{"compound": "a-Si3N4 with 4.3 NH2/nm² and 4.3 NH/nm²", "system": "H2O adsorbed on a full inhibitor layer of HCOOH (bound by HCOOH + NH2* → CHO2* + NH3; 4.3 per nm²), surface cell area 1.16 nm², p = 10 Pa", "method": "transition-state theory on optB88-vdW//r2SCAN+rVV10", "remark": "r2SCAN+rVV10 missed its lab check on layers' densities and losses; one patch of a glass that a learned potential made; the slab has a lower form", "log₁₀ of the equilibrium fractional surface coverage of the undissociated molecule at 250 °C, reactions excluded": -7.1}
{"compound": "bond scission in SiBrI* yielding SiI* + Br* on hexagonal MoSi2(10-11) terminated by Si atoms", "method": "harmonic transition-state theory on RPBE//rev-vdW-DF2", "remark": "the surface itself rearranges", "log10 of the forward rate coefficient in s⁻¹ at 200 °C": 10.7, "log10 of the forward rate coefficient in s⁻¹ at 300 °C": 11.0, "log10 of the forward rate coefficient in s⁻¹ at 400 °C": 11.2, "log10 kb (s⁻¹ per site, unit coverages) at 300 °C": 6.7}
{"compound": "gas-phase dissociative ionization e⁻ + i-C3F7I → CF3CFI + CF3⁺ + 2 e⁻", "system": "parent molecule: heptafluoro-2-iodopropane", "method": "ωB97M-V//ωB97X-D3(BJ)", "0 K thermochemical limit for the reaction [eV]": 12.72}
{"compound": "bare α-Al2O3 (0001) substrate", "system": "B atom (in BCl2; bonded to 2 Cl, and to 2 O of the surface) of reacted BCl3 (split into BCl2 (on Al and O) and Cl (on Al)), at a coverage of 0.73/nm²", "method": "PBEsol ΔSCF on r2SCAN+rVV10 geometries", "remark": "its lab check passed, but had no case like this; other products may be lower", "BE(B 1s) relative to E_vac of the surface prior to adsorption (single-line experimental calibration) [eV]": 198.64}
{"compound": "t-HfO2", "system": "molybdenum in an interstitial position (Mo_i)", "method": "r²SCAN", "remark": "the spin is unsure; a lower state may be missing", "number of unpaired electrons in the 0 charge state": 0.0}
{"compound": "amorphous indium gallium zinc oxide (In:Ga:Zn = 1:3:6 in atomic ratio) with interstitial oxygen", "system": "at a site where it relaxes in charge state 0 to a peroxide ion, with O–Zn bonds of 1.92, 1.95 and 2.24 Å on one O and 1.98 and 2.10 Å on the other", "method": "HSE06 (relaxed in HSE06)", "remark": "a learned potential made the glass; not checked against measurements, and a related check on crystals missed; the RPA puts such levels lower in energy; one site in one model; includes a lasting rearrangement of the glass", "(0/2-) transition level below the conduction band [eV]": 1.11}
{"compound": "rutile TiO2 with 1 Ti replaced by Hf in a supercell of 8 formula units", "system": "(110) film coherently strained to SnO2, space group Cm, axes of the ideal rutile cell with a ≤ b", "method": "LDA", "remark": "the same calculation in r2SCAN+rVV10 missed its lab check; functionals give different space groups; for one orientation of the dopants; the cell is polar, so this may be a frozen ferroelectric's response; r2SCAN+rVV10 missed a lab check of how strain shifts anatase's soft mode; undoped rutile TiO2 comes out much too soft", "frequency of the a-polarised soft phonon [cm-1]": 36, "soft-mode frequency along the b axis [cm-1]": 36, "soft-mode frequency (E ∥ c) [cm-1]": 90, "soft-mode fraction of the ionic dielectric constant along a": 0.20, "fractional soft-mode contribution to ε_ion along b": 0.20, "relative contribution of the soft mode to the lattice dielectric constant along c": 0.66}
{"compound": "a-InGaZnO4 cooled at a rate of 3 × 10¹² K/s", "system": "O atom (bonded to 2 In and 2 Zn at 1.97 to 2.16 Å), defect-free, melt-quenched sample 4", "method": "HSE06 on r2SCAN geometries", "remark": "such values missed their lab check; a learned potential made the glass", "¹⁷O NMR quadrupolar coupling parameter C_Q [MHz]": -1.58}
{"compound": "Rh vacancy on the Si-terminated (011) surface of MnP-type RhSi", "system": "unreconstructed surface, lowest-energy termination", "method": "r²SCAN", "remark": "not checked against measurements", "effective energy of formation at 300 °C with respect to the bulk stoichiometric crystal [eV]": 1.41}
{"compound": "reaction Al(acac)(CH3)2* → Al(CH3)2* + acac* on Rh(111)", "system": "acac: acetylacetonate", "method": "optB88-vdW//rev-vdW-DF2", "remark": "the same calculation in rev-vdW-DF2 missed its lab check; a bond is so stretched that an adsorbate may be little more than its pieces", "energy barrier for the surface reaction from the adsorbed initial state [eV]": 1.06}
{"compound": "amorphous gallium zinc oxide (Ga:Zn = 1:1 in atomic ratio) with interstitial oxygen", "system": "at a site where it rests at charge 0 as a peroxide ion, with O bonded to Zn at 1.99 Å, Ga at 2.01 Å, and O bonded to Ga at 1.89 Å", "method": "HISS", "remark": "a learned potential made the glass; not checked against measurements, and a related check on crystals missed; one site in one model; includes a lasting rearrangement of the glass", "(0/2-) transition level below the conduction band [eV]": 1.67, "(0/2-) transition level above the valence band [eV]": 2.19}
{"compound": "amorphous In-Ga-Zn oxide (In:Ga:Zn = 2:2:1)", "system": "In atom (bonded to 5 O at 2.07 to 2.31 Å), defect-free, quenched sample 5", "method": "HSE06 on r2SCAN geometries", "remark": "such values missed their lab check, which had only other elements; a learned potential made the glass", "¹¹⁵In NMR quadrupolar coupling parameter C_Q [MHz]": 93}